Simulation summary

r²SCAN+rVV10 run on Hf1 S2 Se2 Zr1 (Cm) finished: calculated Eg^dir = 0.921 eV
HSE06 run on Br1 Cl2 H1 Rb4 (P2/m) finished: calculated Eg^dir = 4.679 eV
r2SCAN run on SrSc2O4 (strontium scandate) (Fd-3m) finished: calculated Eg^dir = 4.472 eV
LDA run on half-Heusler NbIrSn, +1.6% biaxial strain in (001), no Poisson relaxation finished: calculated Eg^dir = 0.951 eV
rVV10 run on Bi1 Sb1 Te5 (Cm) finished: calculated Eg^dir = 0.282 eV
TPSSh run on KLiMgS2 (I-4m2) finished: calculated Eg^dir = 4.362 eV
vdW-DF-cx run on La1 O8 V2 Y1 (I-4m2) finished: calculated Eg^dir = 2.937 eV
HISS run on Ge1 Mn1 Rh1 Ti1 (F-43m), +1.6% biaxial strain in (001), no Poisson relaxation finished: calculated Eg^dir = 1.997 eV, energy relative to the unstrained structure = 10.93 meV/atom, mean in-plane normal stress in the tension-positive convention = 8.148 GPa